r2SCAN run on Ba₃InCl₃F₆ (space group P6₃/m) finished: CBM effective mass = 0.84 m0
r2SCAN run on monoclinic BaBiO₃ (space group C2/m) finished: CBM effective mass = 0.25 m0
r2SCAN+U run on BiNi2BP2O10 (space group P21/m) finished: CBM effective mass = 31.00 m0
r2SCAN+rVV10 run on H4B2O4 (space group P21/c) finished: CBM effective mass = 1.50 m0
r2SCAN run on PbTi₂O₆ (space group C2/m) finished: CBM effective mass = 0.71 m0
r2SCAN run on TlPt2S3 (space group P-3m1) finished: CBM effective mass = 0.47 m0
r2SCAN+rVV10 run on Rb₂NaGaI₄ (space group P2/m) finished: CBM effective mass = 0.59 m0
r2SCAN+rVV10 run on K₂MgHfSe₄ (space group P2/m) finished: CBM effective mass = 0.54 m0
r2SCAN+rVV10 run on C₁₃H₁₄OS (space group P1̄) finished: CBM effective mass = 2.70 m0
r2SCAN+rVV10 run on RbBiS₂ (space group R3̄m) finished: CBM effective mass = 0.28 m0
r2SCAN+U run on Mn₄OF₈ (space group Cc) finished: CBM effective mass = 9.10 m0
r2SCAN+U run on CsVMo₂O₈ (space group P3̄m1) finished: CBM effective mass = 15.00 m0
r2SCAN run on Hf2CoIrBi2 (space group Pm) finished: CBM effective mass = 0.16 m0
r2SCAN run on La₅Ir₂O₁₂ (space group C2/m) finished: CBM effective mass = 41.00 m0
r2SCAN+rVV10 run on C₁₄H₁₀Cl₂N₂ (space group P2₁/c) finished: CBM effective mass = 6.70 m0
r2SCAN+U+rVV10 run on (NH₄)₂CrF₅·6H₂O (space group P3̄c1) finished: CBM effective mass = 33.00 m0